Calculated properties

| crystal | system | functional | remark | Rice-Wang change in the work of separation per solute atom (negative if embrittling) (solute on the TaN fracture surface) [eV] |
|---|---|---|---|---|
| B substituting for Si at the coincidence interface of Si-terminated CoSi2(111) with Ta-terminated WC-type TaN(0001) | one solute atom per 0.86 nm², matched at 7:12 surface cells, rotated by 10.9°, TaN strained by -2.2% and -2.2% | PBEsol | the same calculation in r2SCAN missed its lab check; an idealized interface, with no sites tried inside the TaN; the conductor would break within itself first | 2.22 |